c-elemental silicon, Pt_Si-O_i complex, charge-state-specific ground-state geometry by HSE06 (remark: a charge isn't stable at this strain) → change in formation energy at -2% biaxial strain in the (001) plane in the most favourable orientation (charge +1, Fermi level at the valence band top) 103 meV, change in formation energy at +2% biaxial strain in the (001) plane in the most favourable orientation (charge +1, Fermi level at the valence band top) -83 meV, change in formation energy at -1% strain under uniaxial stress along [110] in the most favourable orientation (charge +1, Fermi level at the valence band top) 25 meV